Calculated properties

Q: What does r2SCAN give for Sn segregated at the Σ5 (210)[001] symmetric tilt grain boundary in fcc Rh (1 solute atom per 0.81 nm²) (remark: only its sign was checked against measurements; the host has moments that may be an artifact)?
A: The change in Griffith work of interfacial separation per solute atom (Rice-Wang, negative if embrittling), solute at the energetically preferred site on either fracture surface is -1.28 eV and the change in work of separation per area, solute in the most favourable surface site on either side of the fracture is -0.25 J m⁻².

Q: What does optB88-vdW//r2SCAN+rVV10 give for MoO2Cl2 adsorbed on a full inhibitor layer of benzotriazole (bound by benzotriazole → C6H4N3* + ½ H2; 5.0 per nm²), less one molecule per cell, on clean (100) surface of TiN (simulation cell cross-section 1.78 nm²) (remark: not checked against measurements; it binds more strongly between the inhibitors; its electronic state is in doubt)?
A: The energy change on adsorption of the intact molecule (negative if bound) is -0.51 eV.

Task: estimate the r2SCAN result for a complex of Al replacing Si and H in an interstitial position (Al_Si–H_i) in HfSiO4 in I41/amd (charge 0, C1 symmetry, local vibrational mode: the 2nd highest of 4, a bend or wag of H across its bond to O) (remark: may lie within the host's longitudinal optical band).
Answer: ω_harm 1166 cm⁻¹ and ¹⁸O-labelled mode wavenumber in the harmonic approximation (label replacing one ¹⁶O at 0.98 Å from the H of the defect) 1164 cm⁻¹

Task: estimate the harmonic transition-state theory on optB88-vdW//rev-vdW-DF2 result for the elementary step PF2* → PF* + F* at the Al/Co-terminated (110) surface of CoAl (remark: the same calculation in rev-vdW-DF2 missed its lab check on barriers).
Answer: base-10 logarithm of the forward reaction rate constant in s⁻¹ at 200 °C 10.9, base-10 logarithm of the forward reaction rate constant in s⁻¹ at 300 °C 11.2, base-10 logarithm of the forward reaction rate constant in s⁻¹ at 400 °C 11.4 and log10 of the backward rate constant in site⁻¹ s⁻¹ at 300 °C and unit coverages 10.3

Q: What does transition-state theory on rev-vdW-DF2//r2SCAN+rVV10 give for tricarbonyl(trimethylenemethane)ruthenium adsorbed on a full inhibitor layer of (dimethylamino)trimethylsilane (bound by SiMe3(NMe2) + H* → SiC3H9* + C2H7N; 0.7 per nm²) on SiOCH model surface of methylated a-SiO2 (2.8 Si-CH3/nm², 1.4 OH/nm²) (1.45 nm² supercell, gas pressure 10 Pa) (remark: not checked against measurements; one patch of a glass that a learned potential made; the slab may have a lower form; with estimated vibrations)?
A: The lg θeq for molecular adsorption at 250 °C, with no reactions considered is -9.8.

Task: estimate the rev-vdW-DF2//r2SCAN+rVV10 result for the reaction C6H6N* + H2 → aniline + H* at a full inhibitor layer of aniline (bound by aniline + OH* → C6H6N* + H2O; 4.2 per nm²) on Cu2O(100) slab with 5.6 bridge-bonded OH per nm² (native Cu oxide model) (simulation cell cross-section 1.43 nm²) (remark: r2SCAN+rVV10 missed its lab check on layers' densities and losses).
Answer: E(adsorbed products) − E(separated reactants) 0.42 eV, reaction energy including product desorption, relative to the separated reactants 0.53 eV and gaseous product desorption energy 0.11 eV

Task: estimate the transition-state theory on HSE06-D3(BJ)//r2SCAN+rVV10 result for the reaction C5H13O2Si* + H2 → C5H14O2Si + H* at a full inhibitor layer of trimethoxy(propyl)silane (bound by Si(nPr)(OMe)3 + H* → SiC5H13O2* + CH4O; 2.5 per nm²) on OH-terminated amorphous HfO2 (6.7 OH nm⁻²) (1.19 nm² supercell, gas pressure 10 Pa) (remark: r2SCAN+rVV10 missed its lab check on layers' densities and losses; a higher saddle may lie on the way; one patch of a glass that a learned potential made; the reference surface relaxed to a lower form).
Answer: Arrhenius parameter Ea for the rate constant from the adsorbed state at 250 °C 1.92 eV, log10 of the forward rate constant from the adsorbed state (s⁻¹) at 250 °C -10.2, log10 kr (reverse reaction, kr in s⁻¹) at 250 °C 10.4 and log10 of the reaction probability per surface collision at 250 °C -22.1

Q: What does PBEsol give for the band of the rock of NH2 bonded to Si (the lower in wavenumber of 2 such; one mode per cell) at the reacting site after the step N-H* + HfCp(NMe2)3 → N-Hf(C5H5)(NMe2)2* + HNMe2 on β-Si3N4(0001) with 6.0 NH2 and 6.0 NH per nm² (1.5 nm² cell) (remark: not checked against measurements; the product may have lower forms; less sure, as it couples to atoms that were held; rough, from few k-points)?
A: The absolute IR intensity A per cell (E ∥ surface, both directions summed) is 42 km/mol.

Task: estimate the a collision-limit estimate on CCSD(T)//PBE0-D3(BJ) result for the gas-phase reaction [AlH2(vinyl)]2 → 2 AlH2(vinyl) (remark: not checked against measurements).
Answer: common logarithm of an upper bound on the high-pressure-limit rate constant in s⁻¹ at 200 °C 4.3, common logarithm of an upper bound on the high-pressure-limit rate constant in s⁻¹ at 300 °C 7.0 and common logarithm of an upper bound on the high-pressure-limit rate constant in s⁻¹ at 400 °C 8.8

Q: What does transition-state theory on r2SCAN+rVV10 give for tricarbonyl(trimethylenemethane)ruthenium adsorbed on a full inhibitor layer of (dimethylamino)trimethylsilane (bound by SiMe3(NMe2) + H* → SiC3H9* + C2H7N; 2.7 per nm²) on amorphous Al2O3 with 7.2 OH per nm² (1.11 nm² cell) (remark: not checked against measurements; one patch of a glass that a learned potential made; the slab has a lower form; with estimated vibrations)?
A: The activation energy for molecular desorption from the Arrhenius equation at 250 °C is 0.55 eV, the base-10 logarithm of the Arrhenius A factor for non-dissociative desorption in s⁻¹ at 250 °C is 17.6, the log10(k_des/s⁻¹) for molecular desorption at 150 °C is 10.9, the log10(k_des/s⁻¹) for molecular desorption at 250 °C is 12.2 and the log10(k_des/s⁻¹) for molecular desorption at 350 °C is 13.1.

Q: What does optB88-vdW//r2SCAN+rVV10 give for the reaction SiMe2(NMe2)2 → C6H17N2Si* + H* (by C-H scission; SiMe2(NMe2)2 = bis(dimethylamino)dimethylsilane) on bare C54-phase TiSi2(001) (simulation cell cross-section 1.57 nm²) (remark: not checked against measurements; other bonds change too; the slab has a lower form)?
A: The E(adsorbed products) − E(separated reactants) is -0.80 eV.

Task: estimate the RPBE result for GaN in P63mc (hexagonal wurtzite, hydrostatic pressure held at 4 GPa, stretched along [0001], other stresses kept at their hydrostatic values, stress and strain zeroed after pressurization).
Answer: true tensile stress σ at ε = 1% 3.21 GPa, true tensile stress σ at ε = 2.5% 8.04 GPa, true tensile stress σ at ε = 5% 15.7 GPa, true tensile stress σ at ε = 7.5% 22.3 GPa, true tensile stress σ at ε = 10% 27.6 GPa and true tensile stress σ at ε = 12.5% 30.7 GPa

Task: estimate the PBE0-D3(BJ)/SMD//B3LYP-D4 with no outer waters result for the reaction [In(CH3N5)(OH)(H2O)4]²⁺ + CH2N5⁻ ⇌ [In(CH2N5)(CH3N5)(OH)(H2O)3]⁺ + H2O in aqueous solution (ligand, in any protonation state: 5-aminotetrazolate) (remark: the same calculation in ωB97M-V/SMD missed its lab check; the method's mean absolute error on like measurements is 8.8 log units).
Answer: log10 of the association constant at 25 °C 7.6

Task: estimate the HSE06 on r2SCAN geometries result for an O atom (bonded to 1 Ga and 2 Zn; 2.84 Å from the defect) at an O vacancy (charge 0; the missing O was bonded to 2 In, 1 Ga and 1 Zn; nearest metals In at 1.8 Å, Zn at 1.9 Å, Ga at 2.2 Å, In at 2.7 Å and Zn at 3.2 Å) in non-crystalline InGaZnO4 (remark: such values missed their lab check; a learned potential made the glass).
Answer: ¹⁷O quadrupole coupling constant (C_Q) 5.77 MHz

Q: What does r2SCAN give for an O atom (bonded to 2 In and 2 Zn; 3.59 Å from the defect) at an O vacancy holding one H (charge +1; as H on metal; the missing O was bonded to 1 In, 1 Ga and 1 Zn; nearest metals Ga at 1.8 Å, In at 2.1 Å, Zn at 2.4 Å, In at 3.2 Å and Zn at 3.3 Å) in amorphous In-Ga-Zn oxide (In:Ga:Zn = 4:2:3) (remark: such values missed their lab check; a learned potential made the glass)?
A: The ¹⁷O quadrupole coupling constant (C_Q) is 2.50 MHz and the EFG tensor asymmetry is 0.34.

Task: estimate the rev-vdW-DF2 result for OH on Mo(111) (remark: this method missed its lab check).
Answer: formation energy w.r.t. H2O(g) + H2(g) -1.27 eV

Task: estimate the HSE06 on r2SCAN+rVV10 geometries result for yttrium-doped Hf0.5Zr0.5O2 in the polar Pca2_1 phase, Y on 6.25% of cation sites with compensating V_O on 1.56% of O sites ((001) epitaxial film, -2% biaxial strain, alloy modeled by one Hf15Zr15Y2O63 SQS, polarization reversal of 32 formula units along the lowest path found without constraints) (remark: not checked against measurements; the path passes a structure below both polar states).
Answer: barrier height for polarization switching 31.4 meV per formula unit

Q: What does r2SCAN + Boltzmann transport with electron-phonon scattering give for cubic LaH2 (remark: this method missed its lab check)?
A: The phonon-limited electrical resistivity at 295 K is 21.0 μΩ·cm and the electron mean free path at 295 K, ρλ/ρph is 8.27 nm.

Q: What does optB88-vdW//rev-vdW-DF2 give for the RuSi (110) surface in Pm-3m (remark: not checked against measurements)?
A: The vacuum work function is 5.15 eV.

Q: What does LAK on r2SCAN geometries give for an O atom (bonded to 3 In; 3.23 Å from the defect) at an O vacancy holding one H (charge +1; as H on metal; the missing O was bonded to 2 In, 1 Ga and 1 Zn; nearest metals Zn at 1.9 Å, In at 2.2 Å, Ga at 2.4 Å, In at 2.6 Å and Zn at 3.1 Å) in amorphous 2:1:2 indium-gallium-zinc oxide (remark: such values missed their lab check; a learned potential made the glass)?
A: The ¹⁷O quadrupole coupling constant (C_Q) is 4.57 MHz.

Q: What does r2SCAN give for an In atom (bonded to 6 O; 3.67 Å from the defect) at interstitial H (charge -1; as H on metal; nearest metals In at 1.8 Å, In at 2.1 Å, In at 2.8 Å, In at 2.8 Å and In at 2.8 Å) in amorphous In-Ga-Zn oxide (In:Ga:Zn = 10:1:1) (remark: such values missed their lab check, which had only other elements; a learned potential made the glass; usually not the lowest form at this charge; the sign means little, as η is near 1)?
A: The C_Q (e²qQ/h) of ¹¹⁵In is -180 MHz and the EFG tensor asymmetry is 0.91.

Task: estimate the HSE06 result for Gd replacing Si (Gd_Si) in zinc-blende GeSi in F-43m (remark: not converged with the cell's size; a charge may not be stable; not checked against measurements).
Answer: no-phonon line energy for electron trapping by the defect in charge state 0 0.68 eV, reorganisation energy λ for electron capture by a centre of charge 0 0.31 eV, average vibrational quantum for electron capture by a centre of charge 0 18 meV, lower bound on the Huang–Rhys factor S for electron capture in charge state 0 17.1, configuration-coordinate crossing-point barrier for electron capture by the 0 charge state 0.11 eV and PL peak position for radiative electron capture by the 0 charge state 0.37 eV

Q: What does scalar-relativistic r2SCAN give for the S–Co pair (neutral atoms, isolated) (best candidate found for the electronic ground state)?
A: The highest occupied orbital eigenvalue εH at 0.5 Å is -5.38 eV, the highest occupied orbital eigenvalue εH at 0.6 Å is -6.14 eV, the highest occupied orbital eigenvalue εH at 0.7 Å is -5.16 eV, the highest occupied orbital eigenvalue εH at 0.8 Å is -4.78 eV, the highest occupied orbital eigenvalue εH at 0.9 Å is -4.52 eV and the highest occupied orbital eigenvalue εH at 1 Å is -5.11 eV.

Q: What does r2SCAN+rVV10 give for the reaction MoO2(acac)2 → MoO2(acac)* + acac* (MoO2(acac)2 = bis(acetylacetonato)dioxomolybdenum) on amorphous TiO2 with 4.1 OH per nm² (1.46 nm² cell) (remark: this method missed its lab check on barriers; a higher saddle may lie on the way; a lower, reacted state exists; an unconfirmed saddle; one patch of a glass that a learned potential made)?
A: The Ea from the adsorbed state is 0.73 eV.

Task: estimate the r2SCAN+rVV10//rev-vdW-DF2 result for CH3C(CH2)OH on Ir(111) (remark: the same calculation in rev-vdW-DF2 missed its lab check on binding energies).
Answer: harmonic ΔG_ads at 200 °C, 10 Pa -0.47 eV, harmonic ΔG_ads at 300 °C, 10 Pa -0.18 eV and harmonic ΔG_ads at 400 °C, 10 Pa 0.11 eV

Task: estimate the transition-state theory on rev-vdW-DF2//r2SCAN+rVV10 (no better than guessing on published processes) result for the initial uptake of MoCl5 after the inhibitor benzaldehyde (100 Pa; a full layer wherever it stays) on bare Mo(110) versus amorphous SiO2 with 4.1 OH per nm² (precursor at 10 Pa) (remark: this method missed its lab check on sticking probabilities; first steps on ideal surfaces, not a film's selectivity; one patch of a glass that a learned potential made; the slab has a lower form; this approach missed its lab check on selectivity; uptake on Mo(110) may be too high; uptake on SiO2 may be too low).
Answer: log10 of the uptake rate ratio of Mo(110) to SiO2 at 250 °C 2.0, log10 of the uptake rate ratio of Mo(110) to SiO2 at 400 °C 2.5 and log10 of the uptake rate ratio of Mo(110) to SiO2 at 550 °C 2.8

Q: What does CCSD(T)//ωB97X-D3(BJ) give for the reaction InH2(NH3)(g) + e⁻ → InH2(g) + NH3⁺(g) + 2e⁻ (remark: not checked against measurements)?
A: The Eth (thermochemical, 0 K) is 10.73 eV.

Q: What does RPBE + transition-state theory with r2SCAN vibrations give for Mo5Si3 in I4/mcm (stoichiometric crystal) (remark: the same calculation in r2SCAN missed its lab check on diffusion in compounds; a lower path may exist)?
A: The diffusion activation energy Q in the c direction at 300 °C for net transport of entire formula units (not tracer diffusion) is 2.95 eV, the log10 of the mass-transport (not tracer) diffusion coefficient of whole formula units in cm²/s at 100 °C along the c axis is -40.6, the log10 of the mass-transport (not tracer) diffusion coefficient of whole formula units in cm²/s at 300 °C along the c axis is -26.7 and the log10 of the mass-transport (not tracer) diffusion coefficient of whole formula units in cm²/s at 400 °C along the c axis is -22.9.

Q: What does r2SCAN+rVV10 give for the reaction Si-C + H2 → Si-H + H-C of one molecule with one Si-C bond in a-SiBCN containing 8 at.% H (Si28B24N54C8H10 cell) (single representative site, Si-C length 1.96 Å, attacked Si coordination 3 N + 1 C, leaving C coordination 1 B + 3 Si, angles at C of 80, 108 and 134 deg to the bond, intact molecule beside it) (remark: the glass is a bond-switching model)?
A: The Si(attacked)–C(leaving) distance is 2.01 angstrom, the r(Si_attacked–H_mol) for the molecule's attacking atom is 1.89 angstrom, the H(attacking)–H(transferred) distance is 0.76 angstrom and the distance between the leaving-group carbon and the transferring hydrogen is 1.79 angstrom.

Q: What does LAK on r2SCAN geometries give for an O atom (bonded to 2 Ga and 2 Zn at 1.87 to 2.25 Å) in amorphous 1:1:4 indium-gallium-zinc oxide (no defects, quench #2) (remark: such values missed their lab check; a learned potential made the glass)?
A: The ¹⁷O quadrupole coupling constant (C_Q) is 3.82 MHz.

Q: What does r2SCAN+rVV10//rev-vdW-DF2 give for the loss of one H atom from adsorbed BH2Cl to the Co(0001) surface, leaving BHCl* and H* (remark: not checked against measurements)?
A: The reaction energy E_rxn, non-interacting separate adsorbates is 0.09 eV.

Task: estimate the r2SCAN result for an O atom (bonded to 1 In, 1 Ga and 2 Zn; to 1 Ga and 2 Zn without the defect; 3.37 Å from the defect) at interstitial H (charge -1; as a hydroxyl; nearest metals Zn at 2.3 Å, Ga at 2.4 Å, Ga at 2.4 Å, In at 2.8 Å and In at 2.9 Å) in amorphous 2:2:1 indium-gallium-zinc oxide (remark: not checked against measurements; a learned potential made the glass; it may ionize in a larger cell; metals trap two of the electrons, and in HSE06 such forms are almost never as stable as charge +1; without the cell's charged background, about 0.2 eV higher per unit of positive charge; with the core hole its sign may differ).
Answer: O 1s binding energy shift in the initial-state approximation, relative to the O mean in the pristine film 0.04 eV and O 1s BE shift (initial state only, same atom, defective minus pristine) 0.22 eV